Calculated properties

compound & space group & case & functional & remark & ²⁹Si Fermi contact term [MHz] & silicon-29 dipolar hyperfine coupling constant (A∥ − A_iso)/2 [MHz] \\
\hline
diamond cubic Si & Fd-3m & Cu on Si's site, charge -2, spin 1/2, about Cs symmetry, nucleus: Si with 4 Si at 2.34 to 2.36 Å, 5.81 Å from the atom with the most spin & DD-PBE0 on HSE06 geometries & the isotropic part lacks core polarization & -11.1 & -2.26 \\